Calculated properties

At the DFT-r2SCAN level, a (103) slab of Ir2Hf2La (space group #139) shows an E_surf of 1.6 J/m2.